Q: What does PBE give for YAuAl (space group F4̄3m) (remark: without LO-TO splitting)?
A: The highest zone-center phonon frequency is 202 cm⁻¹.

Q: What does SevenNet-l3i5 (machine-learned potential) give for Ti₃V₃C₄Si₂ (space group P3m1) (remark: without LO-TO splitting)?
A: The highest zone-center phonon frequency is 647 cm⁻¹.